1. Ti substituting for W at the (114)[1-10] symmetric tilt grain boundary in C11b WSi2, most stable site, one solute atom per 0.82 nm²: r2SCAN meta-GGA shortest Ti-Si distance from the solute 2.53 Å, shortest Ti-W distance from the solute 2.98 Å, net atomic charge of the Ti solute (Bader) 1.28 e, Voronoi volume of the Ti solute 14.4 Å3